Q: What does PBEsol on HSE06 geometries give for a substitutional silicon impurity neighboring a substitutional sulfur impurity (Si(Ge)–S(Ge)) in diamond-cubic germanium (space group Fd-3m, #227) (at the measured lattice, charge +1, spin 1/2, about Cs symmetry, nucleus: Ge with 3 Ge at 2.42 Å, with the most spin) (remark: the isotropic part lacks core polarization)?
A: The a_iso(⁷³Ge) is -65.7 MHz and the ⁷³Ge dipolar hyperfine constant T (A∥ = a_iso + 2T) is -14.8 MHz.

Q: What does r2SCAN on HSE06 geometries give for a missing germanium atom neighboring silicon at the germanium position (v(Ge)–Si(Ge)) in argutite (germanium(IV) oxide) (charge -3, spin 1/2, about C1 symmetry, nucleus: Ge with 6 O at 1.88 to 1.93 Å, 3.16 Å from the atom with the most spin) (remark: the isotropic part lacks core polarization)?
A: The a_iso(⁷³Ge) is 2.53 MHz and the ⁷³Ge dipolar hyperfine constant T (A∥ = a_iso + 2T) is -0.10 MHz.